Simulation summary

| Compound | Case | Method | Remark | Result |
|---|---|---|---|---|
| a-HfO<sub>2</sub> (6.7 OH/nm²) | reaction O-[C3H9Si]* + HfI4 → O-HfI3* + [C3H9Si]I at a full inhibitor layer of (dimethylamino)trimethylsilane (bound by SiMe3(NMe2) + H* → SiC3H9* + C2H7N; 2.5 per nm²), less one molecule per cell,, supercell area 1.19 nm², p<sub>gas</sub> = 10 Pa | transition-state theory on rev-vdW-DF2//r2SCAN+rVV10 | not checked against measurements; one patch of a glass that a learned potential made; with estimated vibrations | log10 of the net rate per site in s⁻¹, ignoring competing reactions (150 °C) -4.8; log10 of the net rate per site in s⁻¹, ignoring competing reactions (250 °C) -4.3; log10 of the net rate per site in s⁻¹, ignoring competing reactions (350 °C) -3.8 |
| bare Ru(0001) | reaction [C2H5O]* + Ru(EtCp)(dmpd) → dmpd* + [C2H5O]Ru(EtCp) (Ru(EtCp)(dmpd) = (2,4-dimethylpentadienyl)(ethylcyclopentadienyl)ruthenium) at a full inhibitor layer of ethanol (bound by EtOH → C2H5O* + ½ H2; 5.7 per nm²), less one molecule per cell,, 1.57 nm² cell, gas at 10 Pa | transition-state theory on r2SCAN+rVV10 | not checked against measurements; from a constrained structure, not a true saddle; the separated products may be too high; with estimated vibrations | log10 of the net rate per site in s⁻¹, ignoring competing reactions (150 °C) -31.4; log10 of the net rate per site in s⁻¹, ignoring competing reactions (250 °C) -25.6; log10 of the net rate per site in s⁻¹, ignoring competing reactions (350 °C) -21.6 |
| clean (100)-oriented TiN surface | reaction Ru(tmm)(CO)3 → Ru(tmm)(CO)2* + CO* (Ru(tmm)(CO)3 = tricarbonyl(trimethylenemethane)ruthenium) at a full inhibitor layer of diethyl sulfide (bound by Et2S → C2H5S* + C2H5*; 2.2 per nm²), less one molecule per cell,, supercell area 1.78 nm², p<sub>gas</sub> = 10 Pa | transition-state theory on r2SCAN+rVV10 | not checked against measurements; from a constrained structure, not a true saddle; the product can fall back, so it assumes a further step that takes 1 s; with estimated vibrations | log10 of the net rate per site in s⁻¹, ignoring competing reactions (150 °C) -1.9; log10 of the net rate per site in s⁻¹, ignoring competing reactions (250 °C) -4.1; log10 of the net rate per site in s⁻¹, ignoring competing reactions (350 °C) -5.6 |
| a-SiO<sub>2</sub> (4.1 OH/nm²) | reaction [C2H3O2]* + Mo(PhEt)2 → [C2H3O2]Mo(PhEt)* + PhEt (Mo(PhEt)2 = bis(ethylbenzene)molybdenum) at a full inhibitor layer of acetic acid (bound by AcOH + OH* → C2H3O2* + H2O; 3.4 per nm²), less one molecule per cell,, supercell area 1.45 nm², p<sub>gas</sub> = 10 Pa | transition-state theory on rev-vdW-DF2//r2SCAN+rVV10 | not checked against measurements; a structure isn't fully relaxed; from a constrained structure, not a true saddle; one patch of a glass that a learned potential made; the constraint may raise the top; the products lie above the transition state; the separated products may be too high; the slab has a lower form; with estimated vibrations | log10 of the net rate per site in s⁻¹, ignoring competing reactions (150 °C) -15.4; log10 of the net rate per site in s⁻¹, ignoring competing reactions (250 °C) -12.8; log10 of the net rate per site in s⁻¹, ignoring competing reactions (350 °C) -11.0 |
| bare (111) face of copper | reaction [C6H6N]* + Ru(EtCp)(NC4H4) → EtCp* + [C6H6N]Ru(NC4H4) (Ru(EtCp)(NC4H4) = (ethylcyclopentadienyl)(pyrrolyl)ruthenium) at a full inhibitor layer of aniline (bound by aniline → C6H6N* + ½ H2; 5.4 per nm²), supercell area 1.48 nm², p<sub>gas</sub> = 10 Pa | transition-state theory on rev-vdW-DF2//r2SCAN+rVV10 | not checked against measurements; a higher saddle may lie on the way; a surface atom is drawn up, over an unknown barrier; no saddle was found; the products lie above the transition state; with estimated vibrations | log10 of the net rate per site in s⁻¹, ignoring competing reactions (150 °C) -45.3; log10 of the net rate per site in s⁻¹, ignoring competing reactions (250 °C) -36.1; log10 of the net rate per site in s⁻¹, ignoring competing reactions (350 °C) -29.8 |
| bare Mo(110) | reaction [C8H18O3P]* + MoO2Cl2 → Cl* + [C8H18O3P]MoO2Cl* at a full inhibitor layer of octylphosphonic acid (bound by OctPO3H2 → PC8H18O3* + ½ H2; 5.9 per nm²), 1.54 nm² cell, gas at 10 Pa | transition-state theory on optB88-vdW//r2SCAN+rVV10 | not checked against measurements; a structure isn't fully relaxed; from a constrained structure, not a true saddle; its electronic state is in doubt; the final products' energy is unknown; with estimated vibrations | log10 of the net rate per site in s⁻¹, ignoring competing reactions (250 °C) -44.2; log10 of the net rate per site in s⁻¹, ignoring competing reactions (400 °C) -34.6; log10 of the net rate per site in s⁻¹, ignoring competing reactions (550 °C) -28.5 |
| Mo(cht)(CO)<sub>2</sub>*-decorated amorphous Ta<sub>2</sub>O<sub>5</sub> (4.7 OH per nm²), made by Mo(cht)(CO)<sub>3</sub> → Mo(cht)(CO)<sub>2</sub>* + CO | reaction Mo(cht)(CO)2* + H2 → Mo(cht)(CO)2(H2) (which leaves the surface), supercell area 1.27 nm², p<sub>gas</sub> = 10 Pa | transition-state theory on rev-vdW-DF2//r2SCAN+rVV10 | not checked against measurements; one patch of a glass that a learned potential made; the slab has a lower form | log10 of the net rate per site in s⁻¹, ignoring competing reactions (150 °C) -6.0; log10 of the net rate per site in s⁻¹, ignoring competing reactions (250 °C) -3.6; log10 of the net rate per site in s⁻¹, ignoring competing reactions (350 °C) -2.3; log10 of the net rate per site in s⁻¹, ignoring competing reactions (450 °C) -1.5 |
| OH-passivated 4H-SiC(0001) (one Si–OH bond per topmost Si) | reaction O-H* + Ru(dmbd)(CO)3 → O-Ru(CO)3(dmbd·H)* (Ru(dmbd)(CO)3 = tricarbonyl(2,3-dimethylbutadiene)ruthenium), supercell area 0.98 nm², p<sub>gas</sub> = 10 Pa | transition-state theory on HSE06-D3(BJ)//r2SCAN+rVV10 | r2SCAN+rVV10 missed its lab check on sticking probabilities; on the hexagonally stacked one of this polytype's two terraces; the product can fall back, so it assumes a further step that takes 1 s; with estimated vibrations | log10 of the net rate per site in s⁻¹, ignoring competing reactions (150 °C) -26.9; log10 of the net rate per site in s⁻¹, ignoring competing reactions (250 °C) -24.8; log10 of the net rate per site in s⁻¹, ignoring competing reactions (350 °C) -23.4; log10 of the net rate per site in s⁻¹, ignoring competing reactions (450 °C) -22.4 |
| bare (110) face of tungsten | reaction ZrCl4 → ZrCl3* + Cl* at a full inhibitor layer of butanethiol (bound by BuSH → C4H9S* + ½ H2; 6.1 per nm²), supercell area 1.48 nm², p<sub>gas</sub> = 10 Pa | transition-state theory on rev-vdW-DF2//r2SCAN+rVV10 | not checked against measurements; from a constrained structure, not a true saddle; the final products' energy is unknown; the top may be a constrained point on the way into the layer; with estimated vibrations | log10 of the net rate per site in s⁻¹, ignoring competing reactions (150 °C) -45.6; log10 of the net rate per site in s⁻¹, ignoring competing reactions (250 °C) -36.9; log10 of the net rate per site in s⁻¹, ignoring competing reactions (350 °C) -31.0 |
| amorphous Al2O3 with 7.2 F per nm² | reaction [C6H6N]H* + Ru(EtCp)2 → [C6H6N]Ru(EtCp)* + EtCpH (Ru(EtCp)2 = bis(ethylcyclopentadienyl)ruthenium) at a full inhibitor layer of aniline (bound by aniline → aniline*; 0.9 per nm²), 1.11 nm² cell, gas at 10 Pa | transition-state theory on r2SCAN+rVV10 | not checked against measurements; an unconfirmed saddle; one patch of a glass that a learned potential made; the separated products may be too high; the slab has a lower form; with estimated vibrations | log10 of the net rate per site in s⁻¹, ignoring competing reactions (150 °C) -16.0; log10 of the net rate per site in s⁻¹, ignoring competing reactions (250 °C) -12.6; log10 of the net rate per site in s⁻¹, ignoring competing reactions (350 °C) -10.6 |
| pristine W-terminated WC(0001) surface | reaction Hf(NMe2)4 → Hf(NMe2)3* + NMe2* (Hf(NMe2)4 = tetrakis(dimethylamido)hafnium) at a full inhibitor layer of aniline (bound by aniline → C6H6N* + ½ H2; 3.4 per nm²), supercell area 0.88 nm², p<sub>gas</sub> = 10 Pa | transition-state theory on r2SCAN+rVV10 | not checked against measurements; crowded by its periodic images; from a constrained structure, not a true saddle; the final products' energy is unknown; the layer has a lower form; with estimated vibrations | log10 of the net rate per site in s⁻¹, ignoring competing reactions (150 °C) -73.8; log10 of the net rate per site in s⁻¹, ignoring competing reactions (250 °C) -61.0; log10 of the net rate per site in s⁻¹, ignoring competing reactions (350 °C) -52.3 |
| bare (001) face of TiSi<sub>2</sub> in the C54 structure (Strukturbericht notation) | reaction MoCl5 → MoCl4* + Cl* at a full inhibitor layer of ethanol (bound by EtOH → C2H5O* + H*; 5.1 per nm²), supercell area 1.57 nm², p<sub>gas</sub> = 10 Pa | transition-state theory on optB88-vdW//r2SCAN+rVV10 | not checked against measurements; from a constrained structure, not a true saddle; the adsorbed precursor is ionized, so this holds only at about one per cell; the inhibitors move aside, over an unknown barrier; the product can fall back, so it assumes a further step that takes 1 s; the slab has a lower form; the top may be a constrained point on the way into the layer; with estimated vibrations | log10 of the net rate per site in s⁻¹, ignoring competing reactions (250 °C) 1.0; log10 of the net rate per site in s⁻¹, ignoring competing reactions (400 °C) -2.1; log10 of the net rate per site in s⁻¹, ignoring competing reactions (550 °C) -4.1 |